cubic antiperovskite Ba₃SnO, As atom occupying an O lattice site (AsO), 1 of 8 replaced by BEEF-vdW (remark: doubtful) → substitution energy 4.92 eV
In3O4 [I41/amd], Si substituting for In (4-fold site), 1 in 12 by PET-MAD-S 1.6 (machine-learned potential) → substitution energy -0.82 eV
Ca2SnO4 [Imma], V substituting for Sn, 1 in 4 by r²SCAN → substitution energy -2.10 eV
Mg₃Nb₆O₁₁ [P3̄m1], Rh atom occupying a Mg lattice site (RhMg) (4-fold site), 1 of 6 replaced by GGA-PBEsol → substitution energy 6.48 eV
Sc₂Hf₃N₄ [P3̄m1], Pb atom occupying a Hf lattice site (PbHf) (3-fold site), 1 of 12 replaced by PET-MAD-S 1.6 (machine-learned potential) → substitution energy 3.13 eV
Cd₃Zn₂S₂Se₃ [Cm], I atom occupying a Se lattice site (ISe) (next to 1 Cd and 3 Zn), 1 of 9 replaced by HSE (remark: doubtful: it includes the strain energy of another functional's geometry) → substitution energy 1.74 eV
Ca2Pt4GaSi3 [C222], In substituting for Si (5-fold site), 1 in 9 by optPBE-vdW (remark: doubtful: it includes the strain energy of another functional's geometry) → substitution energy 0.79 eV
PtIn₂ [Fm3̄m], Cd atom occupying a Pt lattice site (CdPt), 1 of 8 replaced by OFR2 (remark: doubtful: it includes the strain energy of another functional's geometry) → substitution energy 1.87 eV
TiCr2 [Fd-3m], Be substituting for Cr, 1 in 16 by HSE → substitution energy -0.18 eV
G-phase MnAl₁₂, Zn atom occupying an Al lattice site (ZnAl), 1 of 24 replaced by LDA (remark: doubtful: it includes the strain energy of another functional's geometry) → substitution energy 0.15 eV
SrZn5 [P6/mmm], K substituting for Sr, 1 in 6 by r²SCAN+D3(BJ) → substitution energy 1.68 eV
La₂Cr₂C₃ [C2/m], Mo atom occupying a Cr lattice site (MoCr), 1 of 8 replaced by r²SCAN+rVV10 → substitution energy -0.04 eV
PoSbI [C2/m], Se atom occupying an I lattice site (SeI), 1 of 12 replaced by r²SCAN+D4 (remark: doubtful: it includes the strain energy of another functional's geometry) → substitution energy 1.21 eV
H₂InAsO₅ [P1̄], Zn atom occupying an In lattice site (ZnIn), 1 of 4 replaced by PET-OMat-S (machine-learned potential) → substitution energy 2.18 eV
MoNi₃ [P6₃/mmc], Co atom occupying a Mo lattice site (CoMo), 1 of 6 replaced by GGA-PBEsol → substitution energy 0.15 eV
Sc₄IrBi₂ [C2/c], Cu atom occupying an Ir lattice site (CuIr), 1 of 4 replaced by GGA-PBEsol → substitution energy 1.65 eV
wurtzite-stannite copper zinc germanium sulfide [Pmn2₁], Bi atom occupying a S lattice site (BiS) (site 1 of 3), 1 of 16 replaced by GAM (remark: doubtful: it includes the strain energy of another functional's geometry) → substitution energy 2.67 eV
Sr₃Sc₂Cu₂O₅Se₂ [I4/mmm], Sb atom occupying a Se lattice site (SbSe), 1 of 4 replaced by optPBE-vdW (remark: doubtful: it includes the strain energy of another functional's geometry) → substitution energy 1.77 eV
ZrIBr₂ [Cmcm], S atom occupying a Br lattice site (SBr), 1 of 16 replaced by r²SCAN+D3(BJ) → substitution energy -0.16 eV
Ca2PdAl3 [P63/mmc], Na substituting for Ca, 1 in 12 by r²SCAN+rVV10 → substitution energy 0.97 eV
L12 Pt₃Al, Mo atom occupying an Al lattice site (MoAl), 1 of 8 replaced by OFR2 (remark: doubtful: it includes the strain energy of another functional's geometry) → substitution energy 1.39 eV
zincblende indium antimonide [F4̄3m], Zn atom occupying an In lattice site (ZnIn), 1 of 16 replaced by SevenNet-l3i5 (machine-learned potential) → substitution energy -0.05 eV
ordered Sr₀.₂₅Ca₀.₇₅Cu [P3m1], Ag atom occupying a Cu lattice site (AgCu) (site 2 of 4), 1 of 16 replaced by r²SCAN+rVV10 (remark: doubtful: it includes the strain energy of another functional's geometry) → substitution energy -0.05 eV
Rb₄PtAs₂ [R3̄m], Te atom occupying an As lattice site (TeAs), 1 of 8 replaced by GGA-PBEsol → substitution energy -1.29 eV